DFT results

r2SCAN+rVV10 run on hydroxylated monoclinic HfO2(-111), with 2.3 terminal OH and 2.3 bridging OH per nm², O atom (in ClMoO2; bonded to Mo, and to Hf of the surface; one of 2 alike) of the adsorbed product of the step O-H* + MoO2Cl2 → O-MoO2Cl* + HCl, coverage 0.76 per nm² (remark: the product may have lower forms) finished: d(O–Mo) = 1.77 Å, adsorbate–surface O–Hf bond length = 2.17 Å, z − z(top heavy atom of the adsorbate-free surface) = 0.5 Å